First-principles data

When the band of the bend of CH bonded to two C (mixed with the skeletal bend at C bonded to two C and Si; the 7th highest in wavenumber of 8 such; one mode per cell) at the reacting site after the step O-H* + SiPh(OMe)3 → O-SiPh(OMe)2* + MeOH on (101)-oriented alpha-cristobalite SiO2 with 4.9 Q3 Si-OH surface sites per nm² (1.6 nm² supercell) is calculated with PBEsol (remark: not checked against measurements; another conformer than in r2SCAN+rVV10; the product may have lower forms), the out-of-plane IR intensity per cell is 0.3 km/mol.
When a Cl atom (bonded to Hf; one of 2 alike) of intact adsorbed HfCl4 on hydroxylated monoclinic (-111) HfO2 with surface densities of 2.3 × 10¹⁴ cm⁻² terminal OH, 2.3 × 10¹⁴ cm⁻² bridging OH and 2.3 × 10¹⁴ cm⁻² H2O (at a coverage of 0.76/nm²) is calculated with r2SCAN on r2SCAN+rVV10 geometries (remark: a bond of the surface opens), the Q_Bader of Cl (ground state) is -0.64 e, the final-state Bader charge of Cl, including the core-hole charge is 0.08 e, the number of electrons gained by the adsorbate on core-hole formation from Bader analysis, which overestimates the charge transfer is 0.19 and the max–min spread in initial-state Cl 2p3/2 chemical shifts among like atoms is 0.09 eV.